According to PET-MAD-S 1.6 (machine-learned potential), the neutral point defect Vac_Al (site 2 of 3) in D023 zirconium trialuminide (#139) (40-atom cell, Al-rich) has an E_f of 2.15 eV.
At the PBEsol+D3(BJ) level, a 2D sheet of BiSbSe2Te (#160) (1 layer) (remark: doubtful: it includes the strain energy of another functional's geometry) shows an E_f of -0.13 eV/atom.
At the HSEsol level, a 2D sheet of GeCrTe3 (#148) (2 layers) shows an E_vac − E_VBM of 5.39 eV.
According to r2SCAN meta-GGA, Be8SbTe7 (#42) (close pair) (remark: doubtful) has a pair binding energy (negative = bound) of -0.208 eV.
At the PBE+D3(BJ) level, Ag substituting for Mg in β-MgCl2 (P-3m1) (1 in 9) shows a lattice parameter a of 3.629 Å, a c-axis lattice parameter of 5.781 Å, an average nearest-neighbor distance at the 6-coordinate dopant site of 2.600 Å and a change in average atomic volume of -0.024 %.
According to r2SCAN+D3(BJ), a 2D sheet of Pt2ZrSe3Te3 (#8) (1 layer) has an E_f of -0.59 eV/atom.
According to DFT (PBE), PbAu2BaO4 (#12) (remark: without LO-TO splitting) has a highest-frequency Γ mode without LO–TO splitting of 546 cm^-1.
At the DFT (PBEsol) level, the (100) surface plane of ordered Hf0.5Ti0.5O2 (#12) (12.1 Å film) shows a conduction band minimum below the vacuum level of 3.75 eV.
According to PET-OMAD-S (machine-learned potential), the point defect Ga_Al in AlNaSi (#129) (1 in 8) has a substitution energy E_sub of 0.18 eV.
According to DFT (PBEsol), the (10-11) surface plane of silicon-XII (19.6 Å film, hydrogen-capped) has a z_max − z_min of the non-H nuclei in the slab of 18.60 Å and a closest contact distance among atoms other than hydrogen of 2.323 Å.
According to DFT (PBE), the (001) surface plane of B33 NiHf (6.1 Å film) has a density of states within about 0.2 eV of the Fermi energy of 1.060 states/eV per atom.
According to SCAN, PbSiGe10 (#1) has a mixing enthalpy with respect to P21 PbGe5 and P21 SiGe5 of 16.42 meV/atom.
At the DFT (PBE) level, InAl4GaN6 (Cm) (remark: doubtful) shows a hole eff. mass (directional harmonic avg.) of 1.329 mₑ.
In the lab, Mo0.5Ru0.5 (alloy) shows a band gap of 0 eV (a metal, no gap). At the r2SCAN+D3(BJ)-ATM level, MoRu (Pm-3m) shows a theoretical bandgap energy of 0.00 eV.
At the HSE06 hybrid DFT level, a slab model of the (001) surface of lead selenide (about 9 Å thick, with Mg for the outermost Pb) shows a conduction band minimum below the vacuum level of 4.56 eV.
At the PET-OMAD-S (machine-learned potential) level, Ca4SiI3Br (#215) (remark: doubtful: the cell and its end members may not have kept one structure) shows a mixing enthalpy with respect to P-43m Ca4SiBr4 and P-43m Ca4SiI4 of -6.907 meV/atom.
At the SevenNet-0 (machine-learned potential) level, AlInO3 (#155) shows a bulk modulus of 179 GPa.
According to PBE0, the (010) surface plane of zinc silicate (#55) (4.7 Å film) has a conduction band minimum below the vacuum level of 2.32 eV.
At the vdW-DF-C09 level, the point defect In_Mo (site 2 of 2) in Mo2NbZrS8 (#156) (1 in 6) (remark: doubtful: it includes the strain energy of another functional's geometry) shows a substitution energy E_sub of 4.04 eV.
At the HSE06 hybrid DFT level, a slab model of the (100) surface of cesium hydrogen difluoride (about 9 Å thick (on the ordered crystal's own axes)) shows a theoretical Eg (direct) of 8.106 eV.
At the r2SCAN meta-GGA level, the point defect Nb_Hf (site 2 of 2) in ordered Hf0.75Ti0.25C (#2) (1 in 12) shows a density of states within about 0.4 eV of the Fermi energy of 0.144 states/eV per atom.
According to DFT-LDA, the neutral point defect Ga_P (next to 3 B and 1 Ga) in GaBP2 (#160) (under +1.6% of biaxial strain in the (0001) plane ({111} on the underlying cubic axes), 28-atom cell, from the pure elements) (remark: doubtful: it includes the strain energy of another functional's geometry) has an E_f of 1.56 eV.
At the HSE06@PBE level, the (010) surface plane of Zn2MgSeTe2 (#44) (4.3 Å film) shows an E_vac − E_VBM of 5.90 eV.
According to DFT-LDA, In8Se7S (Pm) (remark: doubtful: it includes the strain energy of another functional's geometry) has an E_f of -0.49 eV/atom.
At the DFT (PBE) level, the point defect Al_Zn in IGZO (#160) (1 in 4) shows a substitution energy E_sub of -2.90 eV.
According to PW91, the (11-20) surface plane of V2ZrCN2 (#156) (4.5 Å film) has a density of states within about 0.2 eV of the Fermi energy of 0.645 states/eV per atom.
At the DFT (PBEsol) level, the (101) surface plane of Ga4Mo2Sc (#139) (4.1 Å film) shows a work function Φ of 4.55 eV.
According to GFN1-xTB (tight binding), In2Ga5P7 (R3m) has a bulk modulus of 71 GPa.
At the DFT (PBE) level, Li3Hg (#225) shows a density of states within about 0.2 eV of the Fermi energy of 0.421 states/eV per atom and a ⟨vF⟩ of 7.906 10⁵ m/s.
According to MACE-MPA-0 (machine-learned potential), the point defect Zr_Ta in tantalum disilicide (#151) (1 in 9) has a substitution energy E_sub of 0.11 eV.
According to r2SCAN+D4, the point defect N_O (site 1 of 3) in zinc diselenite (#60) (1 in 20) has a total spin moment per cell of 1 μ_B and a max. atomic spin moment ms of 0.472 μ_B.
According to PBE+D4, the (001) surface plane of Al2Ga (#15) (11.5 Å film) has a work function Φ of 4.12 eV.